Simulation summary

r²SCAN gives Mn3Sn (P63/mmc, No. 194) a net magnetization of 2.30 μB per atom.